First-principles data

- Ba4AlGa3O10 (Fmm2): LDA (remark: doubtful: it includes the strain energy of another functional's geometry) formation energy per atom -2.61 eV per atom
- Pb3 Sn1 Te4 (R3̄m): r2SCAN formation energy per atom -0.45 eV per atom
- InGa5As6 (P3m1): r2SCAN+SOC (remark: doubtful: it includes the strain energy of another functional's geometry) formation energy per atom -0.42 eV per atom
- Cd1 Ga1 Ni2 (P4/mmm): r2SCAN formation energy per atom -0.20 eV per atom
- C5 Si2 Ti1 W2 (P3m1): SCAN+rVV10 formation energy per atom 0.21 eV per atom
- C2 Ge1 Si2 Sn1 (I4̄m2): PBEsol formation energy per atom 0.44 eV per atom
- ZnSb2 (Pna21): r2SCAN+rVV10 formation energy per atom -0.04 eV per atom
- Cu3InSb (P-6m2): r2SCAN formation energy per atom 0.13 eV per atom
- C2 S1 Se1 Y4 (P6̄m2): r2SCAN formation energy per atom -1.51 eV per atom
- Ta3NbW2Mo2 (Pmm2): PET-OMat-S (machine-learned potential) formation energy per atom -0.12 eV per atom
- Cu1 Sb1 Sr1 (P6̄m2): LDA formation energy per atom -0.71 eV per atom
- Ag2 Cd1 Ge1 S2 Te2 (Fmm2): HSE06 formation energy per atom -0.32 eV per atom
- Ag1 Cu2 Rh1 (Pmm2): LDA formation energy per atom 0.19 eV per atom
- Ag1 Cd2 Ir2 Mg1 (I4mm): HSE06 formation energy per atom -0.04 eV per atom
- Ga1 Ti1 Zn2 (P4/mmm): vdW-DF2 formation energy per atom -0.20 eV per atom
- Cl6 Cs1 Mg1 Sb1 (P312): r2SCAN formation energy per atom -1.70 eV per atom
- Fr4BiAsSb4 (Fmm2): PET-MAD-S 1.6 (machine-learned potential) formation energy per atom -0.43 eV per atom
- Li1 Rb1 Sb1 Tl1 (R3m): PBEsol formation energy per atom -0.38 eV per atom
- S1 Te6 Zn7 (R3̄m): PBEsol formation energy per atom -0.19 eV per atom
- La2 Sc1 Y1 (P4/mmm): r2SCAN formation energy per atom 0.06 eV per atom
- Ir1 Ti1 (Cmmm): MS2 (remark: doubtful: it includes the strain energy of another functional's geometry) formation energy per atom -0.89 eV per atom
- Ca1 La2 Se3 (P3̄m1): LDA formation energy per atom -2.05 eV per atom
- Ni1 Pt1 Sn2 (P3̄m1): HSE06 formation energy per atom -0.52 eV per atom
- Ag3 Ba1 In1 (I4mm): LDA formation energy per atom -0.21 eV per atom